Simulation summary

At the MACE-MPA-0 (machine-learned potential) level, Hf₆N₈TaZr in Fmm2, orthorhombic shows a formation energy per atom of -1.68 eV atom⁻¹.